crystal; space group; functional; remark; heat of formation [eV per atom]; experimental value
orthorhombic indium(II) telluride; No. 58; TPSS; doubtful: it includes the strain energy of another functional's geometry; -0.3; InTe (I4/mcm): formation enthalpy -17.2 kcal/mol, or -0.373 eV/atom (298 K)
monoclinic HgZn₃S₄; No. 8; PET-OMat-S (machine-learned potential); -; -0.6; -